Simulation summary

At the optB88-vdW//rev-vdW-DF2 in VASP level, C54-TiSi2 shows a formation energy per atom of -0.4 eV per atom. In the lab, it shows a formation enthalpy of -42.9 kcal/mol (298 K).
At the transition-state theory on r2SCAN+rVV10 level, the reaction Cl* + H* → HCl(g) (recombinative desorption) at the two atoms of one dimer (Si-Cl and Si-H) on otherwise H-covered Si(001)-2×1 with its in-plane lattice constant strained by −1.5% (2.29 nm² surface cell) (remark: this method missed its lab check on barriers; the products lie above the transition state; the saddle may be that of another motion) shows a log10 k (k in s⁻¹) at 400 °C of -6.4, a log10 k (k in s⁻¹) at 600 °C of -1.5, a log10 k (k in s⁻¹) at 800 °C of 1.6 and a log10 k (k in s⁻¹) at 1000 °C of 3.7.